{"compound": "(100) B2 YRh surface", "space_group": "Pm-3m, #221", "system": "top layer a half layer of Y, then Rh", "method": "r2SCAN", "outward displacement of the outermost Y atoms relative to the slab centre [Å]": -0.26}
{"compound": "h-BN", "system": "Al–C complex (Al(B)–C(B))", "method": "PBE0", "binding energy ((Al(B)–C(B))¹⁺ formed from Al(B)⁰ + C(B)¹⁺, positive = bound) [eV]": 0.43, "binding energy ((Al(B)–C(B))⁰ formed from Al(B)⁰ + C(B)⁰, positive = bound) [eV]": 0.17, "binding energy ((Al(B)–C(B))¹⁻ formed from Al(B)¹⁻ + C(B)⁰, positive = bound) [eV]": 0.60}